First-principles data

At the rev-vdW-DF2 level, a 2D sheet of Pt$_{2}$Sn$_{2}$Se$_{3}$S$_{5}$ shows a formation energy of -0.3 eV per atom.